Si7Ge (P-43m), +2.4% biaxial strain in the (001) plane by Tersoff (force field) → volume 20.8 Å³ per atom
LiNiPtO<sub>4</sub> (Pmc2<sub>1</sub>) by PBE+U → lattice constant a 3.041 Å, lattice constant b 4.969 Å, lattice constant c 9.705 Å
SnNbGe2 (P3m1) by PET-OMAD-S (machine-learned potential) (remark: without LO-TO splitting) → highest zone-center phonon 259 cm⁻¹
Y<sub>2</sub>Al<sub>3</sub>BN<sub>6</sub> (P3m1) by MACE-MPA-0 (machine-learned potential) → formation energy -0.98 eV per atom